Calculated properties

compound; space group; functional; remark; total magnetic moment per atom [Bohr magnetons per atom]
thallium thorium chloride (Tl2ThCl6); P21/c, #14; PBE; -; 0.00
claudetite (arsenic trioxide); P21/c, #14; HSE06+D3; -; 0.00
Zr3Te4I4; P3m1, #156; r2SCAN+D4; -; 0.00
calcium scandium rhodium silicide (CaScRh3Si); R-3m, #166; r²SCAN; -; 0.00
barium gallium selenide (BaGa2Se4); I422, #97; r²SCAN; -; 0.00
samarium manganese technetium oxide (Sm2MnTcO6); P21/c, #14; HSE06; 4f moments left out; 0.20
Ba3VO3(BO3); P-3, #147; r2SCAN+U; -; 0.00
Zr5B4Cl; P-3m1, #164; PBE; -; 0.00
Cr2SeS2; P1, #1; r²SCAN; -; 0.00
cesium lead tin iodide (Cs2PbSnI6); Fm-3m, #225; r²SCAN; -; 0.00
potassium lithium chromium fluoride (KLi2CrF6); P4mm, #99; r2SCAN+U; -; 0.00
V3Ru3Ir2 intermetallic; Cmmm, #65; r²SCAN; -; 0.00
barium bismuth sulfide (BaBi2S4); Cmc21, #36; PBE; -; 0.00
barium iodide (BaI2); P-62m, #189; r²SCAN; -; 0.00
iron nickel hydride (Fe3Ni3H2); Cmmm, #65; r²SCAN; -; 1.28
Sr2CoSbO6; P4/m, #83; r²SCAN; -; 0.00
elpasolite Rb2KCrF6; -; PBE; -; 0.30
K2AgRhF6; Cc; r²SCAN; -; 0.00
LiBe2BO4; Pmn21; r²SCAN; -; 0.00
NaMgFeF6; Pm; r2SCAN+U; -; 0.00
scandium tellurate (Sc2TeO6); P42/mnm, #136; PBE; -; 0.00
ScReOs; Cmcm; r²SCAN; -; 0.00
KMn2InTe4; I-42m; r2SCAN+rVV10; -; 0.00
nickel vanadium silicide (Ni2VSi); I4/mmm, #139; r²SCAN; -; 0.00
Mg2Co; I4/mcm; PBE; -; 0.34
beryllium nickel sulfide (Be2NiS3); P42/mmc, #131; r²SCAN; -; 0.00
osmium ditelluride (OsTe2); Pa-3, #205; r²SCAN; -; 0.00
sodium scandium tungsten oxide (NaScW2O8); P2/c, #13; r²SCAN; -; 0.00
lithium manganese oxide (Li2Mn3O6); C2/m, #12; r2SCAN+U; -; 0.00
tellurium trioxide (TeO3); Imma, #74; r²SCAN; -; 0.00
sodium tungsten technetium oxide (Na2WTcO6); P21/c, #14; r2SCAN+rVV10; -; 0.00
radium iron oxide (Ra2FeO4); I4/mmm, #139; r²SCAN; the magnetic order is undecided; 0.56